α-cristobalite SiO2(101) slab bearing 4.9 single silanols (≡Si-OH) per square nanometer of surface, band of the rock of SiH3 bonded to O (2 modes per cell) at the reacting site before the step O-SiH3* + H2O → O-SiH2(OH)* + H2 (earlier: SiH3(NiPr2) binds at O-H and loses NiPr2 as HNiPr2), 1.6 nm² cell by r2SCAN+rVV10 => fraction of the band's vibrational character from the assigned motion 70 %